Crystal & Space group & System & Theory & Ionization energy [eV] \\
\hline
As2S3 & P21/c & sheet, 2 layers & PBE+D3 & 5.46 \\